DFT results

Crystal; Symmetry; System; Functional; Remark; Result
3C-SiC; -; cobalt interstitial (Co_i), charge state -1; PBEsol; -; diagonal element of the isotropic on-site force-constant matrix of Co 16.6 eV/Å²
amorphous indium gallium zinc oxide (In:Ga:Zn = 2:3:1 in atomic ratio) with interstitial oxygen; -; site hosting a peroxo group at defect charge 0, one O neighboring Ga at 1.97 Å and In at 2.33 and 2.57 Å, its partner In at 2.28 and 2.43 Å, Fermi level at the bottom of the conduction band, with respect to 1/2 O2; r²SCAN; "a learned potential made the glass; not checked against measurements, and a related check on crystals missed; one site in one model"; "formation energy in charge state 0 0.57 eV; formation energy in charge state -2 -1.45 eV"
ordered Hf0.5Zr0.5O2; P21, #4; scandium incorporated on the zirconium sublattice (Sc_Zr), ordered alloy; r2SCAN with HSE06 band edges + a polaron self-interaction correction; "less sure for a partly filled d or f shell; a charge may not be stable; the host's gap may be too narrow; this method missed its lab check"; "(+/0) defect level above the top of the valence band 0.87 eV; (+/0) defect level below the bottom of the conduction band 4.84 eV; (0/-) defect level above the top of the valence band 0.88 eV; (0/-) defect level below the bottom of the conduction band 4.83 eV"
N on Si's site near the interface of pseudomorphic Si0.75Ge0.25 on Si(001); -; Si0.75Ge0.25 side of interface 1, d = 7.9 Å; HISS; "one site in one model; the same calculation in HSE06 missed its lab check"; "defect transition level (+1/0) above EV of Si0.75Ge0.25 0.19 eV; defect transition level (0/-1) above EV of Si0.75Ge0.25 0.84 eV"
reaction Ru(dmpd)2* + O* → Ru(CH3C(CH2)CHC(CH2)CH2)(dmpd)* + OH* on Ru(10-15) precovered with 5.9 O per nm²; -; 1.69 nm² cell, dmpd: 2,4-dimethylpentadienyl; rev-vdW-DF2; "this method missed its lab check on clean surfaces' barriers; the layer rearranges into a higher form than its reference, and a lower one may exist; the search may have missed a lower arrangement of the layer; it binds differently on the clean surface; the clean surface's cell may differ in width"; coverage-induced shift of the transition-state energy from its clean-surface value, both relative to the gas phase 1.91 eV
In-Ga-O in the amorphous phase (In:Ga at. ratio 1:2); -; "O atom (of a hydroxyl; neighbours In at 2.13 Å (which has 6 O), In at 2.17 Å (6 O); H at 0.980 Å; 0.98 Å from the defect) at interstitial H (charge +1; as a hydroxyl; nearest metals Ga at 2.4 Å, In at 2.5 Å, Ga at 2.6 Å, In at 2.7 Å and Ga at 2.8 Å), convolved with a 1 eV broadening function, energies calibrated on the observed peak of ZnO"; r2SCAN with half a core hole; "not checked against measurements; a learned potential made the glass"; maximum cross section σ_max of the sole O K-edge absorption peak 1.49 Mb
reaction AlH(CH3)2* → Al(CH3)2* + H* on Al-terminated RuAl(100) precovered with 1.9 tmm per nm²; -; 1.07 nm² cell, tmm: trimethylenemethane; rev-vdW-DF2; -; "r(Al···H) of the scissile bond in the transition structure 2.32 Å; ν_imag of the transition state (magnitude, slab frozen) 1028 cm^-1; q_ads(TS), net Bader charge -0.51 e; ZPVE correction to the forward barrier height -0.09 eV"
MoSi2 (molybdenum silicide); I4/mmm, #139; brittle cleavage along a (001) sheet of B solutes occupying Si lattice sites, C11b structure, 2.44 B per nm² or 1 per 4 primitive cells of the plane, charge-neutral cell, cleaved between atomic planes 1.33 Å apart, Si-terminated on both sides, B at the relaxed surface after cleavage; r²SCAN; -; "B Bader charge -0.90 e; nearest B–Si separation 2.002 Å; z(B) − z(topmost host atom) -0.69 Å"
tetragonal polymorph of HfO2 (P42/nmc) with 3.12% of its cation sites taken by Ca and 6.25% by Ta; -; σ = 0, single SQS configuration, Hf29Ta2CaO64; PBEsol; "not checked against measurements; the tetragonal cell is distorted, and is tetragonal only on average"; average high-frequency dielectric constant ε∞ 5.21
amorphous HfO2 with 6.7 F per nm²; -; "Cl atom (in Cl5Si2; bonded to Si, and to Hf of the surface) of reacted Si2Cl6 (split into Cl5FSi2 (with F from the slab, on Hf) and Cl (on Hf)), coverage 0.84 per nm²"; PBEsol ΔSCF on r2SCAN+rVV10 geometries; "its lab check passed, but had no case like this; one small patch, and a learned potential made the glass; the surface is metastable, as it has a lower form; other products may be lower"; binding energy Eb of the chlorine 2p3/2 level with respect to the vacuum level of the surface without adsorbates (calibrated to one measured line) 206.38 eV
Ga-Zn-O in the amorphous phase (Ga:Zn at. ratio 1:5); -; mean spectrum of 8 random O atoms, quenched structure 6, no defects, broadening of 1 eV, energy axis shifted so the ZnO peak matches experiment; LAK with a full core hole on r2SCAN geometries; "such values missed their lab check; a learned potential made the glass"; "leading-edge position of the O K-edge XAS at σ_abs = 0.25 Mb 532.14 eV; centroid energy of the O K-edge absorption spectrum between 528 and 548 eV 538.48 eV; O K-edge absorption peak energy (single peak) 534.8 eV"
LiF(s); Fm-3m; etch reaction LiF(s) + Hdmae(g) → Li(dmae)(g) + HF(g) (dmae = 2-dimethylaminoethoxide); ωB97M-V//r2SCAN+rVV10; only r2SCAN+rVV10 has a lab check's verdict; total reaction energy per atom removed 3.29 eV
CH2CNHCH adsorbed on the Ni (111) facet; -; -; rev-vdW-DF2; -; "nearest-neighbour C_ads–Ni_surf distance 1.87 Å; nearest-neighbour N_ads–Ni_surf distance 2.17 Å; length of the longest C-H bond within the adsorbed species 1.11 Å; length of the longest C-N bond within the adsorbed species 1.41 Å; r(N–H) within the adsorbate 1.03 Å; d(C–C) in the adsorbate 1.43 Å"
Mo-site-doped 2H-MoS2 (P63/mmc) with an atomic ratio Fe/(Mo + Fe) of 4.17% (7.7×10²⁰ cm⁻³); -; bulk layered crystal, periodic array of neutral dopants, at the undoped r2SCAN+rVV10 lattice, third-lowest competing form, site symmetry mm2; r2SCAN+rVV10; not checked against measurements; "relative energy versus the ground-state form with site point symmetry mm2 0.18 eV; mean Fe nearest-neighbour bond length 2.283 Å; minimum nearest-neighbour distance of Fe 2.225 Å; longest bond distance from Fe to its first coordination shell 2.312 Å; deviation of the iron position from the ideal site 0.24 Å"
Ti(CH3O)2Cl2 + CH3OH → Ti(CH3O)3Cl + HCl (gas-phase protonolysis); -; -; r2SCAN-D4//ωB97X-D3(BJ); "the same calculation in ωB97M-V missed its lab check on activation energies; the saddle lies below the separated products"; activation enthalpy ΔH‡ at 298 K for the singlet pathway from isolated reactants -3.2 kJ mol⁻¹
Sr,Mo-codoped polar orthorhombic HfO2 (Pca2₁) with 6.25% Sr and 6.25% Mo on the cation sites; -; fully relaxed, one Hf28Sr2Mo2O64 special quasirandom structure (SQS), single-domain, x_1 along the long axis and x_3 along P, with P referenced to fluorite; HSE06; not checked against measurements; "elastic stiffness C11 202 GPa; elastic stiffness C22 339 GPa; elastic stiffness C33 352 GPa; elastic stiffness C23 101 GPa; elastic stiffness C13 44 GPa; elastic stiffness C12 66 GPa"
polar orthorhombic (space group No. 29) Hf0.5Zr0.5O2 with Mg on 3.12% of cation sites, compensating V_O on 1.56% and uncompensated V_O on 1.56% of O sites; -; σ = 0, single SQS configuration, Zr16Hf15MgO62; HSE06; not checked against measurements; "cell parameter a 5.235 Å; b-axis length 5.046 Å; unit-cell dimension along the c axis 5.078 Å"
SiO2 on pseudomorphic Si0.75Ge0.25(110) with the in-plane lattice constant of Si; -; Si dangling bond (backed by three Si, a centre of the Pb family) with added NH2 near the interface, Si0.75Ge0.25 side of interface 2, d = 0.8 Å; HISS; "one site in one model; shallow levels aren't counted; a lower structure may be missing; its depth differs with its charge"; thermodynamically stable charge state for all Fermi levels in the Si0.75Ge0.25 gap 0.00 e
cyclo[CH(SiH3)CHCHCHCH]* → (Cp)* + SiH3* on the Ni/Si-terminated NiSi(010) surface (axes b < a < c); -; -; harmonic transition-state theory on r2SCAN+rVV10//rev-vdW-DF2; the same calculation in rev-vdW-DF2 missed its lab check on barriers; "base-10 logarithm of the forward reaction rate constant in s⁻¹ at 200 °C -1.3; base-10 logarithm of the forward reaction rate constant in s⁻¹ at 300 °C 1.4; base-10 logarithm of the forward reaction rate constant in s⁻¹ at 400 °C 3.3; log10 of the reactive sticking coefficient at 300 °C 0.0"
melt-quenched amorphous InGaZnO4 (quench rate 3 K/ps); -; "O atom (bonded to 4 In; 3.69 Å from the defect) at an O vacancy (charge +2; the missing O was bonded to 2 In and 1 Ga; nearest metals In at 2.0 Å, Ga at 2.1 Å, Ga at 2.5 Å, In at 2.7 Å and Ga at 3.3 Å)"; r²SCAN; "not checked against measurements; a learned potential made the glass; without the cell's charged background, about 0.2 eV higher per unit of positive charge; with the core hole its sign may differ"; "initial-state O 1s core-level shift (CLS) from the mean O binding energy in the defect-free film 0.47 eV; initial-state contribution to the O 1s binding energy shift, referenced to the same atom with no defect present 0.06 eV"
m-ZrO2; -; nickel incorporated on the zirconium sublattice (Ni_Zr), charge +2, spin 1, about C1 symmetry, nucleus: Zr with 7 O at 2.03 to 2.38 Å, 2.38 Å from the atom with the most spin; PBEsol on HSE06 geometries; "hardly checked against measurements for such a metal; a lower, rearranged state exists; the isotropic part is numerically unsure by about 3 MHz; the isotropic part lacks core polarization"; a_iso(⁹¹Zr) 6.21 MHz
Re; P63/mmc, #194; isolated [0001] nanowire with a diameter of 0.46 nm, made, 5 atoms per unit cell; r²SCAN; "not checked against measurements; the relaxation wasn't fully converged; magnetic here, unlike the bulk, perhaps spuriously"; "per-atom excess energy E_exc vs. bulk (0 K) 3.038 eV/atom; surface excess energy based on nominal area at 0 K 3.79 J m⁻²"
HfSSe/HfSe2 heterobilayer (HfSSe on top, ordered S-Hf-Se from the bottom) under interlayer sliding from AbC AcB to AbC BaC stacking; -; stacking written from the bottom layer up, anion sites capitalized, lattice mismatch fully accommodated by strain; optB86b-vdW; not checked against measurements; "a 3.698 Å; change in electrostatic potential difference across the slab (vacuum above minus vacuum below) -94.5 mV; switchable 2D polarization (half the absolute change in out-of-plane dipole moment per unit area) 0.419 pC/m"
Si-H bond cleavage in SiH(SiH3)(OH)-H (Si cluster model) by aqueous F⁻; -; 3 additional explicit water molecules, 1 M etchant, associative mechanism; r2SCAN-D4/SMD//B3LYP-D4; this method missed its lab check; "effective activation Gibbs energy at 25 °C (maximum rise above the lowest preceding minimum, reactants included) 61.7 kJ mol⁻¹; per-bond log10 TST rate (rate in s⁻¹) for 1 M etchant at T = 25 °C 2.0"